First-principles data

With HSE06 hybrid DFT, we obtain for Pca2_1 HfO₂:(Y,Si) with 6.25% Y and 3.12% Si on the cation sublattice and 1.56% charge-compensating V_O on the O sublattice (cell and ions relaxed to zero stress, single Hf₂₉Y₂SiO₆₃ SQS cell, single-domain state, 1 along the long axis, 3 along P measured from the fluorite phase) (remark: not checked against measurements) a second-order elastic constant C44 of 83 GPa, a second-order elastic constant C55 of 72 GPa and a second-order elastic constant C66 of 112 GPa.